- the gas-phase ligand exchange W(CH3)3F3 + Al(CH3)3 → W(CH3)4F2 + Al(CH3)2F: transition-state theory with Eckart tunneling on ωB97M-V//ωB97X-D3(BJ) (remark: not checked against measurements; overstated, as the saddle lies below the reactants) log₁₀ of the rate coefficient in cm³ molecule⁻¹ s⁻¹ at 100 °C in the high-pressure limit -10.3, log₁₀ of the rate coefficient in cm³ molecule⁻¹ s⁻¹ at 200 °C in the high-pressure limit -11.5, log₁₀ of the rate coefficient in cm³ molecule⁻¹ s⁻¹ at 300 °C in the high-pressure limit -12.2, log₁₀ of the rate coefficient in cm³ molecule⁻¹ s⁻¹ at 400 °C in the high-pressure limit -12.8
- Ga(CH₃CH)(C₂H₅)₂ + HF abstraction channel of the gas-phase F + Ga(C₂H₅)₃ reaction: transition-state theory with Eckart tunneling on r2SCAN-D4//ωB97X-D3(BJ) (remark: in ωB97M-V at 300 °C it's limited by collisions, so only an upper bound; overstated, as the saddle lies below the reactants; the pair may be trapped as a complex) log₁₀ of the rate coefficient in cm³ molecule⁻¹ s⁻¹ at 100 °C in the high-pressure limit -9.3, log₁₀ of the rate coefficient in cm³ molecule⁻¹ s⁻¹ at 200 °C in the high-pressure limit -9.2, log₁₀ of the rate coefficient in cm³ molecule⁻¹ s⁻¹ at 300 °C in the high-pressure limit -9.2, log₁₀ of the rate coefficient in cm³ molecule⁻¹ s⁻¹ at 400 °C in the high-pressure limit -9.1
- gas-phase proton-transfer reaction IrCl(CO)₃ + HI → IrI(CO)₃ + HCl: transition-state theory with Eckart tunneling on PW6B95-D3(BJ)//ωB97X-D3(BJ) (remark: the same calculation in ωB97M-V missed its lab check on rates) log₁₀ of the rate coefficient in cm³ molecule⁻¹ s⁻¹ at 100 °C in the high-pressure limit -16.9, log₁₀ of the rate coefficient in cm³ molecule⁻¹ s⁻¹ at 200 °C in the high-pressure limit -16.2, log₁₀ of the rate coefficient in cm³ molecule⁻¹ s⁻¹ at 300 °C in the high-pressure limit -15.7, log₁₀ of the rate coefficient in cm³ molecule⁻¹ s⁻¹ at 400 °C in the high-pressure limit -15.3
- gas-phase proton-transfer reaction Pt(CH₃O)₂F₄ + CH₃OH → Pt(CH₃O)₃F₃ + HF: transition-state theory with Eckart tunneling on PBE0-D3(BJ)//ωB97X-D3(BJ) (remark: the same calculation in ωB97M-V missed its lab check on rates; strong spin-orbit coupling is left out) log₁₀ of the rate coefficient in cm³ molecule⁻¹ s⁻¹ at 100 °C in the high-pressure limit -22.5, log₁₀ of the rate coefficient in cm³ molecule⁻¹ s⁻¹ at 200 °C in the high-pressure limit -20.6, log₁₀ of the rate coefficient in cm³ molecule⁻¹ s⁻¹ at 300 °C in the high-pressure limit -19.4, log₁₀ of the rate coefficient in cm³ molecule⁻¹ s⁻¹ at 400 °C in the high-pressure limit -18.5
- the gas-phase protolysis RhCp(CO)2 + HBr → RhBr(CO)2 + CpH: transition-state theory with Eckart tunneling on r2SCAN-D4//ωB97X-D3(BJ) (remark: the same calculation in ωB97M-V missed its lab check on rates; a lower saddle may exist) log₁₀ of the rate coefficient in cm³ molecule⁻¹ s⁻¹ at 100 °C in the high-pressure limit -24.7, log₁₀ of the rate coefficient in cm³ molecule⁻¹ s⁻¹ at 200 °C in the high-pressure limit -22.4, log₁₀ of the rate coefficient in cm³ molecule⁻¹ s⁻¹ at 300 °C in the high-pressure limit -20.8, log₁₀ of the rate coefficient in cm³ molecule⁻¹ s⁻¹ at 400 °C in the high-pressure limit -19.8
- gas-phase proton-transfer reaction Pt(CH₃O)(CH₃)(CO)₂ + CH₃OH → Pt(CH₃O)₂(CO)₂ + CH₄: transition-state theory with Eckart tunneling on r2SCAN-D4//ωB97X-D3(BJ) (remark: the same calculation in ωB97M-V missed its lab check on rates) log₁₀ of the rate coefficient in cm³ molecule⁻¹ s⁻¹ at 100 °C in the high-pressure limit -36.0, log₁₀ of the rate coefficient in cm³ molecule⁻¹ s⁻¹ at 200 °C in the high-pressure limit -31.6, log₁₀ of the rate coefficient in cm³ molecule⁻¹ s⁻¹ at 300 °C in the high-pressure limit -28.7, log₁₀ of the rate coefficient in cm³ molecule⁻¹ s⁻¹ at 400 °C in the high-pressure limit -26.5
- the gas-phase oxidative addition RhCl3 + Cl2 → RhCl5: transition-state theory with Eckart tunneling on PBE0-D3(BJ)//ωB97X-D3(BJ) (remark: the same calculation in ωB97M-V missed its lab check on rates; a ground state's spin is unsure; part of the path wasn't followed, so the barrier may be higher; needs a change of spin, so may be far slower; another path, which needs no crossing of spins, may set the rate; may be far slower at low pressure) log10 of the high-pressure-limit rate constant (cm³ molecule⁻¹ s⁻¹) for the triplet pathway at 100 °C -14.5, log10 of the high-pressure-limit rate constant (cm³ molecule⁻¹ s⁻¹) for the triplet pathway at 200 °C -14.2, log10 of the high-pressure-limit rate constant (cm³ molecule⁻¹ s⁻¹) for the triplet pathway at 300 °C -14.0, log10 of the high-pressure-limit rate constant (cm³ molecule⁻¹ s⁻¹) for the triplet pathway at 400 °C -13.8
- gas-phase oxidative addition Rh(C2H4)(acac) + N2H4 → Rh(C2H4)(acac)(NH2)2, acac: acetylacetonate: transition-state theory with Eckart tunneling on r2SCAN-D4//ωB97X-D3(BJ) (remark: the same calculation in ωB97M-V missed its lab check on rates; spin-contaminated; may be far slower at low pressure) log₁₀ of the rate coefficient in cm³ molecule⁻¹ s⁻¹ at 100 °C in the high-pressure limit -14.0, log₁₀ of the rate coefficient in cm³ molecule⁻¹ s⁻¹ at 200 °C in the high-pressure limit -14.0, log₁₀ of the rate coefficient in cm³ molecule⁻¹ s⁻¹ at 300 °C in the high-pressure limit -14.0, log₁₀ of the rate coefficient in cm³ molecule⁻¹ s⁻¹ at 400 °C in the high-pressure limit -14.0
- metathesis reaction PtCl₂(CO)₂ + In(CH₃)₃ → Pt(CH₃)Cl(CO)₂ + In(CH₃)₂Cl in the gas phase: transition-state theory with Eckart tunneling on ωB97M-V//ωB97X-D3(BJ) (remark: not checked against measurements) log₁₀ of the rate coefficient in cm³ molecule⁻¹ s⁻¹ at 100 °C in the high-pressure limit -19.6, log₁₀ of the rate coefficient in cm³ molecule⁻¹ s⁻¹ at 200 °C in the high-pressure limit -18.8, log₁₀ of the rate coefficient in cm³ molecule⁻¹ s⁻¹ at 300 °C in the high-pressure limit -18.3, log₁₀ of the rate coefficient in cm³ molecule⁻¹ s⁻¹ at 400 °C in the high-pressure limit -17.9
- gas-phase proton-transfer reaction GeCl₄ + CH₃C(O)OH → GeCl₃OC(CH₃)(O) + HCl: transition-state theory with Eckart tunneling on r2SCAN-D4//ωB97X-D3(BJ) (remark: the same calculation in ωB97M-V missed its lab check on rates) log₁₀ of the rate coefficient in cm³ molecule⁻¹ s⁻¹ at 100 °C in the high-pressure limit -21.2, log₁₀ of the rate coefficient in cm³ molecule⁻¹ s⁻¹ at 200 °C in the high-pressure limit -19.8, log₁₀ of the rate coefficient in cm³ molecule⁻¹ s⁻¹ at 300 °C in the high-pressure limit -18.9, log₁₀ of the rate coefficient in cm³ molecule⁻¹ s⁻¹ at 400 °C in the high-pressure limit -18.2
- reaction VCl₄(g) + SiH₄(g) → V(SiH₃)Cl₃(g) + HCl(g): transition-state theory with Eckart tunneling on ωB97M-V//ωB97X-D3(BJ) (remark: not checked against measurements) log₁₀ of the rate coefficient in cm³ molecule⁻¹ s⁻¹ at 100 °C in the high-pressure limit -34.6, log₁₀ of the rate coefficient in cm³ molecule⁻¹ s⁻¹ at 200 °C in the high-pressure limit -29.9, log₁₀ of the rate coefficient in cm³ molecule⁻¹ s⁻¹ at 300 °C in the high-pressure limit -26.7, log₁₀ of the rate coefficient in cm³ molecule⁻¹ s⁻¹ at 400 °C in the high-pressure limit -24.5
- metathesis reaction Ti(CH₃)Cl₃ + SiH(CH₃)₃ → TiH(CH₃)Cl₂ + SiCl(CH₃)₃ in the gas phase: transition-state theory with Eckart tunneling on PW6B95-D3(BJ)//ωB97X-D3(BJ) (remark: not checked against measurements) log₁₀ of the rate coefficient in cm³ molecule⁻¹ s⁻¹ at 100 °C in the high-pressure limit -28.7, log₁₀ of the rate coefficient in cm³ molecule⁻¹ s⁻¹ at 200 °C in the high-pressure limit -25.9, log₁₀ of the rate coefficient in cm³ molecule⁻¹ s⁻¹ at 300 °C in the high-pressure limit -24.0, log₁₀ of the rate coefficient in cm³ molecule⁻¹ s⁻¹ at 400 °C in the high-pressure limit -22.7
- reaction NbI₅(g) + SiHCl₃(g) → Nb(SiCl₃)I₄(g) + HI(g): transition-state theory with Eckart tunneling on ωB97M-V//ωB97X-D3(BJ) (remark: not checked against measurements) log₁₀ of the rate coefficient in cm³ molecule⁻¹ s⁻¹ at 100 °C in the high-pressure limit -30.8, log₁₀ of the rate coefficient in cm³ molecule⁻¹ s⁻¹ at 200 °C in the high-pressure limit -27.7, log₁₀ of the rate coefficient in cm³ molecule⁻¹ s⁻¹ at 300 °C in the high-pressure limit -25.7, log₁₀ of the rate coefficient in cm³ molecule⁻¹ s⁻¹ at 400 °C in the high-pressure limit -24.3
- vapor-phase conversion of RuH₂(PF₃)₄ and CH₃ into RuH(PF₃)₄ and CH₄ by an abstraction mechanism: transition-state theory with Eckart tunneling on PW6B95-D3(BJ)//ωB97X-D3(BJ) (remark: not checked against measurements; overstated, as the saddle lies below the reactants) log₁₀ of the rate coefficient in cm³ molecule⁻¹ s⁻¹ at 100 °C in the high-pressure limit -12.5, log₁₀ of the rate coefficient in cm³ molecule⁻¹ s⁻¹ at 200 °C in the high-pressure limit -12.5, log₁₀ of the rate coefficient in cm³ molecule⁻¹ s⁻¹ at 300 °C in the high-pressure limit -12.5, log₁₀ of the rate coefficient in cm³ molecule⁻¹ s⁻¹ at 400 °C in the high-pressure limit -12.5
- gas-phase oxidative addition RhCp(CO) + HF → RhHCpF(CO): transition-state theory with Eckart tunneling on CCSD(T)//ωB97X-D3(BJ) (remark: the same calculation in ωB97M-V missed its lab check on rates; may be far slower at low pressure; its basis overbinds saddles with such heavy atoms, so the barrier is probably too low) log₁₀ of the rate coefficient in cm³ molecule⁻¹ s⁻¹ at 100 °C in the high-pressure limit -15.0, log₁₀ of the rate coefficient in cm³ molecule⁻¹ s⁻¹ at 200 °C in the high-pressure limit -14.6, log₁₀ of the rate coefficient in cm³ molecule⁻¹ s⁻¹ at 300 °C in the high-pressure limit -14.4, log₁₀ of the rate coefficient in cm³ molecule⁻¹ s⁻¹ at 400 °C in the high-pressure limit -14.2
- the gas-phase protolysis Ti(N(CH3)2)2Cl2 + HCOOH → Ti(N(CH3)2)2(HCOO)Cl + HCl: transition-state theory with Eckart tunneling on r2SCAN-D4//ωB97X-D3(BJ) (remark: the same calculation in ωB97M-V missed its lab check on rates; a lower saddle may exist) log₁₀ of the rate coefficient in cm³ molecule⁻¹ s⁻¹ at 100 °C in the high-pressure limit -14.9, log₁₀ of the rate coefficient in cm³ molecule⁻¹ s⁻¹ at 200 °C in the high-pressure limit -15.0, log₁₀ of the rate coefficient in cm³ molecule⁻¹ s⁻¹ at 300 °C in the high-pressure limit -15.0, log₁₀ of the rate coefficient in cm³ molecule⁻¹ s⁻¹ at 400 °C in the high-pressure limit -15.0
- the gas-phase ligand exchange RuHF4 + SiH4 → RuH2F3 + SiH3F: transition-state theory with Eckart tunneling on CCSD(T)//ωB97X-D3(BJ) (remark: not checked against measurements; needs a change of spin, so may be far slower; its basis overbinds saddles with such heavy atoms, so the barrier is probably too low) log₁₀(k∞/cm³ molecule⁻¹ s⁻¹) at 100 °C for the quartet pathway -20.0, log₁₀(k∞/cm³ molecule⁻¹ s⁻¹) at 200 °C for the quartet pathway -18.5, log₁₀(k∞/cm³ molecule⁻¹ s⁻¹) at 300 °C for the quartet pathway -17.5, log₁₀(k∞/cm³ molecule⁻¹ s⁻¹) at 400 °C for the quartet pathway -16.7
- gas-phase oxidative addition of SiH₂Cl₂ to the rhodium complex Rh(hfac)(CO)₂, yielding Rh(SiH₂Cl)(hfac)Cl(CO)₂, hfac: hexafluoroacetylacetonate: transition-state theory with Eckart tunneling on r2SCAN-D4//ωB97X-D3(BJ) (remark: the same calculation in ωB97M-V missed its lab check on rates; may be far slower at low pressure) log₁₀ of the rate coefficient in cm³ molecule⁻¹ s⁻¹ at 100 °C in the high-pressure limit -26.8, log₁₀ of the rate coefficient in cm³ molecule⁻¹ s⁻¹ at 200 °C in the high-pressure limit -24.4, log₁₀ of the rate coefficient in cm³ molecule⁻¹ s⁻¹ at 300 °C in the high-pressure limit -22.8, log₁₀ of the rate coefficient in cm³ molecule⁻¹ s⁻¹ at 400 °C in the high-pressure limit -21.7
- gas-phase silylation Ni(dmap)2 + SiH2Cl2 → Ni(SiHCl2)(dmap) + Hdmap, Hdmap: 1-dimethylamino-2-propanol, dmap: 1-dimethylamino-2-propoxide: transition-state theory with Eckart tunneling on PW6B95-D3(BJ)//ωB97X-D3(BJ) (ωB97X-V for some structures) (remark: not checked against measurements; needs a change of spin, so may be far slower; another path, which needs no crossing of spins, may set the rate) log10 of the high-pressure-limit rate constant (cm³ molecule⁻¹ s⁻¹) for the triplet pathway at 100 °C -22.2, log10 of the high-pressure-limit rate constant (cm³ molecule⁻¹ s⁻¹) for the triplet pathway at 200 °C -20.1, log10 of the high-pressure-limit rate constant (cm³ molecule⁻¹ s⁻¹) for the triplet pathway at 300 °C -19.2, log10 of the high-pressure-limit rate constant (cm³ molecule⁻¹ s⁻¹) for the triplet pathway at 400 °C -18.5
- vapor-phase conversion of B(CH₃)₃ and CF₃ into B(CH₂)(CH₃)₂ and CHF₃ by an abstraction mechanism: transition-state theory with Eckart tunneling on PBE0-D3(BJ)//ωB97X-D3(BJ) log₁₀ of the rate coefficient in cm³ molecule⁻¹ s⁻¹ at 100 °C in the high-pressure limit -15.9, log₁₀ of the rate coefficient in cm³ molecule⁻¹ s⁻¹ at 200 °C in the high-pressure limit -15.5, log₁₀ of the rate coefficient in cm³ molecule⁻¹ s⁻¹ at 300 °C in the high-pressure limit -15.2, log₁₀ of the rate coefficient in cm³ molecule⁻¹ s⁻¹ at 400 °C in the high-pressure limit -15.0
- gas-phase reaction MoH2Cp2 + Si(OCH3)(OSiH3)3 → MoH(OSi(OSiH3)3)Cp2 + CH4, second reactant: a molecular model of a methoxy group; surface modeled: silica: transition-state theory with Eckart tunneling on PBE0-D3(BJ)//ωB97X-D3(BJ) (remark: not checked against measurements) log₁₀ of the rate coefficient in cm³ molecule⁻¹ s⁻¹ at 100 °C in the high-pressure limit -54.0, log₁₀ of the rate coefficient in cm³ molecule⁻¹ s⁻¹ at 200 °C in the high-pressure limit -46.2, log₁₀ of the rate coefficient in cm³ molecule⁻¹ s⁻¹ at 300 °C in the high-pressure limit -41.1, log₁₀ of the rate coefficient in cm³ molecule⁻¹ s⁻¹ at 400 °C in the high-pressure limit -37.4
- gas-phase addition of H₂O to copper mono(acetylacetonate) affording CuH(acac)(OH), acac: acetylacetonate: transition-state theory with Eckart tunneling on PBE0-D3(BJ)//ωB97X-D3(BJ) (remark: the same calculation in ωB97M-V missed its lab check on rates; in ωB97M-V at 300 °C it's limited by the product's own Gibbs energy, so only an upper bound; a species has a lower, rearranged form; may be far slower at low pressure) log₁₀ of the rate coefficient in cm³ molecule⁻¹ s⁻¹ at 100 °C in the high-pressure limit -27.3, log₁₀ of the rate coefficient in cm³ molecule⁻¹ s⁻¹ at 200 °C in the high-pressure limit -24.3, log₁₀ of the rate coefficient in cm³ molecule⁻¹ s⁻¹ at 300 °C in the high-pressure limit -22.4, log₁₀ of the rate coefficient in cm³ molecule⁻¹ s⁻¹ at 400 °C in the high-pressure limit -21.0
- the gas-phase ligand exchange NbH2F3 + AlH3 → NbH3F2 + AlH2F: transition-state theory with Eckart tunneling on PBE0-D3(BJ)//ωB97X-D3(BJ) (remark: not checked against measurements; in ωB97M-V at 300 °C it's limited by collisions, so only an upper bound; overstated, as the saddle lies below the reactants) log₁₀ of the rate coefficient in cm³ molecule⁻¹ s⁻¹ at 100 °C in the high-pressure limit -9.4, log₁₀ of the rate coefficient in cm³ molecule⁻¹ s⁻¹ at 200 °C in the high-pressure limit -9.3, log₁₀ of the rate coefficient in cm³ molecule⁻¹ s⁻¹ at 300 °C in the high-pressure limit -9.3, log₁₀ of the rate coefficient in cm³ molecule⁻¹ s⁻¹ at 400 °C in the high-pressure limit -9.2
- the gas-phase reaction Ru(cyclo[CHCHCHCHN])(EtCp) + Si(NH2)4 → Ru(cyclo[CHCHCHCHN])(NHSi(NH2)3) + EtCpH, second reactant: a molecular model of an amino group; surface modeled: silicon nitride; EtCpH: 1-ethylcyclopentadiene: transition-state theory with Eckart tunneling on r2SCAN-D4//ωB97X-D3(BJ) (remark: not checked against measurements; another of the model's groups binds in the highest saddle, which may lie too low) log₁₀ of the rate coefficient in cm³ molecule⁻¹ s⁻¹ at 100 °C in the high-pressure limit -39.0, log₁₀ of the rate coefficient in cm³ molecule⁻¹ s⁻¹ at 200 °C in the high-pressure limit -34.2, log₁₀ of the rate coefficient in cm³ molecule⁻¹ s⁻¹ at 300 °C in the high-pressure limit -31.0, log₁₀ of the rate coefficient in cm³ molecule⁻¹ s⁻¹ at 400 °C in the high-pressure limit -28.7
- reaction NiCl₂(g) + SiH₂Cl₂(g) → Ni(SiHCl₂)Cl(g) + HCl(g): transition-state theory with Eckart tunneling on PBE0-D3(BJ)//ωB97X-D3(BJ) (ωB97X-V for some structures) (remark: not checked against measurements; needs a change of spin, so may be far slower; another path, which needs no crossing of spins, may set the rate) common logarithm of the limiting high-pressure second-order rate constant in cm³/(molecule·s) at 100 °C via the singlet pathway -23.5, common logarithm of the limiting high-pressure second-order rate constant in cm³/(molecule·s) at 200 °C via the singlet pathway -21.1, common logarithm of the limiting high-pressure second-order rate constant in cm³/(molecule·s) at 300 °C via the singlet pathway -19.7, common logarithm of the limiting high-pressure second-order rate constant in cm³/(molecule·s) at 400 °C via the singlet pathway -18.7
- the gas-phase oxidative addition MoHCp(CO)2 + CH3CH2I → MoH(C2H5)CpI(CO)2: transition-state theory with Eckart tunneling on ωB97M-V//ωB97X-D3(BJ) (remark: this method missed its lab check on rates; may be far slower at low pressure; backside and radical paths weren't searched) log₁₀ of the rate coefficient in cm³ molecule⁻¹ s⁻¹ at 100 °C in the high-pressure limit -21.0, log₁₀ of the rate coefficient in cm³ molecule⁻¹ s⁻¹ at 200 °C in the high-pressure limit -19.9, log₁₀ of the rate coefficient in cm³ molecule⁻¹ s⁻¹ at 300 °C in the high-pressure limit -19.1, log₁₀ of the rate coefficient in cm³ molecule⁻¹ s⁻¹ at 400 °C in the high-pressure limit -18.6
- the gas-phase ligand exchange SiHCl2CH2CH3 + Zn(C2H5)2 → SiCl2(CH2CH3)2 + ZnH(C2H5): transition-state theory with Eckart tunneling on PBE0-D3(BJ)//ωB97X-D3(BJ) (remark: not checked against measurements) log₁₀ of the rate coefficient in cm³ molecule⁻¹ s⁻¹ at 100 °C in the high-pressure limit -30.8, log₁₀ of the rate coefficient in cm³ molecule⁻¹ s⁻¹ at 200 °C in the high-pressure limit -27.8, log₁₀ of the rate coefficient in cm³ molecule⁻¹ s⁻¹ at 300 °C in the high-pressure limit -25.8, log₁₀ of the rate coefficient in cm³ molecule⁻¹ s⁻¹ at 400 °C in the high-pressure limit -24.3
- gas-phase abstraction Ir(EtCp)(CO)2 + H → Ir(cyclo[C(CH2CH2)CHCHCHCH])(CO)2 + H2: transition-state theory with Eckart tunneling on ωB97M-V//ωB97X-D3(BJ) (remark: not checked against measurements) log₁₀ of the rate coefficient in cm³ molecule⁻¹ s⁻¹ at 100 °C in the high-pressure limit -16.2, log₁₀ of the rate coefficient in cm³ molecule⁻¹ s⁻¹ at 200 °C in the high-pressure limit -15.1, log₁₀ of the rate coefficient in cm³ molecule⁻¹ s⁻¹ at 300 °C in the high-pressure limit -14.4, log₁₀ of the rate coefficient in cm³ molecule⁻¹ s⁻¹ at 400 °C in the high-pressure limit -13.8
- metathesis reaction GaH(CH₃)₂ + SiH₄ → GaH₂(CH₃) + SiH₃CH₃ in the gas phase: transition-state theory with Eckart tunneling on PBE0-D3(BJ)//ωB97X-D3(BJ) (remark: not checked against measurements) log₁₀ of the rate coefficient in cm³ molecule⁻¹ s⁻¹ at 100 °C in the high-pressure limit -28.4, log₁₀ of the rate coefficient in cm³ molecule⁻¹ s⁻¹ at 200 °C in the high-pressure limit -25.2, log₁₀ of the rate coefficient in cm³ molecule⁻¹ s⁻¹ at 300 °C in the high-pressure limit -23.2, log₁₀ of the rate coefficient in cm³ molecule⁻¹ s⁻¹ at 400 °C in the high-pressure limit -21.7
- the gas-phase abstraction IrH(PF3)4 + NH2 → Ir(PF3)4 + NH3: transition-state theory with Eckart tunneling on r2SCAN-D4//ωB97X-D3(BJ) (remark: not checked against measurements; overstated, as the saddle lies below the reactants; strong spin-orbit coupling is left out) log₁₀ of the rate coefficient in cm³ molecule⁻¹ s⁻¹ at 100 °C in the high-pressure limit -11.5, log₁₀ of the rate coefficient in cm³ molecule⁻¹ s⁻¹ at 200 °C in the high-pressure limit -11.9, log₁₀ of the rate coefficient in cm³ molecule⁻¹ s⁻¹ at 300 °C in the high-pressure limit -12.1, log₁₀ of the rate coefficient in cm³ molecule⁻¹ s⁻¹ at 400 °C in the high-pressure limit -12.3
- isolated-molecule (gas-phase) reaction Al(CH₃CH(CH₃)O)(CH₃)₂ + HI → Al(CH₃CH(CH₃)O)(CH₃)I + CH₄: transition-state theory with Eckart tunneling on PBE0-D3(BJ)//ωB97X-D3(BJ) (remark: the same calculation in ωB97M-V missed its lab check on rates) log₁₀ of the rate coefficient in cm³ molecule⁻¹ s⁻¹ at 100 °C in the high-pressure limit -14.5, log₁₀ of the rate coefficient in cm³ molecule⁻¹ s⁻¹ at 200 °C in the high-pressure limit -14.4, log₁₀ of the rate coefficient in cm³ molecule⁻¹ s⁻¹ at 300 °C in the high-pressure limit -14.3, log₁₀ of the rate coefficient in cm³ molecule⁻¹ s⁻¹ at 400 °C in the high-pressure limit -14.2
- the gas-phase abstraction Sn(CH3)4 + CF3 → Sn(CH2)(CH3)3 + CHF3: transition-state theory with Eckart tunneling on PBE0-D3(BJ)//ωB97X-D3(BJ) log₁₀ of the rate coefficient in cm³ molecule⁻¹ s⁻¹ at 100 °C in the high-pressure limit -16.3, log₁₀ of the rate coefficient in cm³ molecule⁻¹ s⁻¹ at 200 °C in the high-pressure limit -15.8, log₁₀ of the rate coefficient in cm³ molecule⁻¹ s⁻¹ at 300 °C in the high-pressure limit -15.4, log₁₀ of the rate coefficient in cm³ molecule⁻¹ s⁻¹ at 400 °C in the high-pressure limit -15.1